crystal, symmetry, theory, result
orthorhombic Fr2P2S6, #71, r2SCAN+rVV10, conduction-band effective mass along c 0.93 mₑ; electron effective mass along the a axis 1.5 mₑ; electron effective mass along b 5.4 mₑ
NiIrSbO6, P42nm, r2SCAN+U, band gap pressure coefficient -5.1 meV/GPa; computed derivative of the band gap with respect to ln V 1.08 eV; computed logarithmic volume derivative of the minimum direct bandgap 0.67 eV; logarithmic derivative of the magnetic moment with respect to volume 0.32; bulk modulus of elasticity 212 GPa
monoclinic Mg3SrGeN4, #8, hybrid DFT (HSE06), computed minimum direct band gap 2.45 eV; computed SOC-corrected band gap 2.42 eV
monoclinic Al2BaAs2, #14, r2SCAN+rVV10, electron effective mass m_n* (density of states) 1.0 mₑ; N_c at 300 K 2.6e+19 cm⁻³; energy separation between the two lowest conduction bands 0.04 eV; hole effective mass 0.75 mₑ; m_h* (DOS) 1.7 mₑ; valence-band effective DOS at 300 K 5.6e+19 cm⁻³
La2Cu3InAl4, P-4m2, DFT (r2SCAN), average Bader volume per La atom 22.8 Å3; average Bader volume per Cu atom 23.4 Å3; average Bader volume per In atom 27.1 Å3; average Bader volume per Al atom 13.8 Å3
cubic AlPtTa, #216, DFT (r2SCAN), bulk/shear modulus ratio 2.15; longitudinal elastic wave velocity (v_l) 5.02 km/s; S-wave velocity V_S 2.69 km/s; Debye velocity 3.01 km/s; Debye temp. 339 K; amorphous limit of the lattice thermal conductivity 0.83 W/m·K
rhombohedral Pt9YSr2, #166, DFT (r2SCAN), interband ε_2 at 3 eV 12; interband ε_2 at 5 eV 5.7
cubic ZnRuCoGe, #216, DFT (r2SCAN), V/N 12.6 Å^3/atom
triclinic C10H10N2NaO4ReS2, #2, r2SCAN+rVV10, electron occupation of the 2p subshell per nitrogen atom 3.7; centre of gravity of the occupied N 2p states with respect to the top of the valence band -5.14 eV; electron occupation of the 1s subshell per hydrogen atom 0.6; centre of gravity of the occupied H 1s states with respect to the top of the valence band -6.25 eV; electron occupation of the 3p subshell per sulfur atom 4.3; centre of gravity of the occupied S 3p states with respect to the top of the valence band -2.84 eV
tetragonal RuMnCaGe2, #119, DFT (r2SCAN), net magnetization 0.61 μB/atom
triclinic InNiF6, #2, r2SCAN+U, bulk/shear modulus ratio 1.23; longitudinal elastic wave velocity (v_l) 4.08 km/s; S-wave velocity V_S 2.54 km/s; Debye velocity 2.80 km/s; Debye temp. 361 K; amorphous limit of the lattice thermal conductivity 0.95 W/m·K
monoclinic germanium dioxide, #15, DFT (r2SCAN), effective electron mass at 10° to the a* axis 0.42 mₑ; electron effective mass at 10° from the c axis 0.52 mₑ; electron effective mass along b 0.60 mₑ